At the DFT-r2SCAN level, Zr4MnFeZn2 (P4/mmm) (1/1 superlattice) shows a formation energy of -0.14 eV per atom.